DFT results

Sc$_2$MgF$_8$ (C2/m)
functional: DFT-r2SCAN
high-frequency dielectric constant: 2.35
ionic contribution to the dielectric constant: 5.44
n: 1.53
birefringence magnitude: 0.092
below-bandgap Fresnel reflectance: 0.044
clamped-ion polarisability: 9.60 Å³ per formula unit

InGeSe (R-3m)
functional: r²SCAN and r²SCAN+rVV10
high-frequency dielectric constant: 9.57
ionic contribution to the dielectric constant: 1.99
n: 3.09
birefringence magnitude: 0.171
below-bandgap Fresnel reflectance: 0.262
clamped-ion polarisability: 14.5 Å³ per formula unit

HfSc$_2$Ag$_2$S$_6$ (P-31m)
functional: DFT-r2SCAN
high-frequency dielectric constant: 8.51
ionic contribution to the dielectric constant: 14.6
n: 2.92
birefringence magnitude: 0.146
below-bandgap Fresnel reflectance: 0.240
clamped-ion polarisability: 38.5 Å³ per formula unit

Rb2TiSi6O15 (Cc)
functional: DFT-r2SCAN
high-frequency dielectric constant: 2.64
ionic contribution to the dielectric constant: 4.80
n: 1.62
birefringence magnitude: 0.029
below-bandgap Fresnel reflectance: 0.057
clamped-ion polarisability: 28.9 Å³ per formula unit

GdRbO$_2$ (R-3m)
functional: DFT-HSE06
high-frequency dielectric constant: 3.41
n: 1.85
birefringence magnitude: 0.112
below-bandgap Fresnel reflectance: 0.088
clamped-ion polarisability: 7.53 Å³ per formula unit

Ga$_4$BaO$_7$ (C2/c)
functional: DFT-HSE06
high-frequency dielectric constant: 3.00
n: 1.73
birefringence magnitude: 0.039
below-bandgap Fresnel reflectance: 0.072
clamped-ion polarisability: 17.2 Å³ per formula unit

BaSr2ZrO5 (Immm)
functional: DFT-r2SCAN
remark: has imaginary modes
high-frequency dielectric constant: 3.87
n: 1.97
birefringence magnitude: 0.026
below-bandgap Fresnel reflectance: 0.106
clamped-ion polarisability: 17.4 Å³ per formula unit
max. polar LO freq.: 722 cm-1

schafarzikite-type zinc antimonite
functional: DFT-r2SCAN
high-frequency dielectric constant: 4.50
ionic contribution to the dielectric constant: 6.34
n: 2.12
birefringence magnitude: 0.070
below-bandgap Fresnel reflectance: 0.129
clamped-ion polarisability: 14.0 Å³ per formula unit

Pt$_2$PdMgO$_6$ (Cmmm)
functional: DFT-HSE06
high-frequency dielectric constant: 6.83
n: 2.61
birefringence magnitude: 0.246
below-bandgap Fresnel reflectance: 0.199
clamped-ion polarisability: 17.5 Å³ per formula unit

Sr2CoN2 (I4/mmm)
functional: r²SCAN and HSE06
high-frequency dielectric constant: 5.73
ionic contribution to the dielectric constant: 9.50
n: 2.39
birefringence magnitude: 0.229
below-bandgap Fresnel reflectance: 0.169
clamped-ion polarisability: 13.6 Å³ per formula unit

HfBaGeO$_5$ (C2/c)
functional: DFT-HSE06
high-frequency dielectric constant: 3.44
n: 1.85
birefringence magnitude: 0.053
below-bandgap Fresnel reflectance: 0.090
clamped-ion polarisability: 12.7 Å³ per formula unit

MnKP$_4$O$_{12}$ (C2/m)
functional: DFT-HSE06
high-frequency dielectric constant: 2.41
n: 1.55
birefringence magnitude: 0.046
below-bandgap Fresnel reflectance: 0.047
clamped-ion polarisability: 20.1 Å³ per formula unit